We ran DFT-PBEsol on the neutral Sr vacancy (VSr) (9-fold site) in tetragonal Sr<sub>2</sub>As (I4/mmm, no. 139) (30-atom supercell, As-rich conditions) and found that its energy of formation is 0.02 eV. We ran MACE-MPA-0 (machine-learned potential) on a neutral Sc vacancy (site 3 of 3) in Sc3PTe (P-1) (30-atom cell, from the pure elements) and found that its energy of formation is 1.23 eV.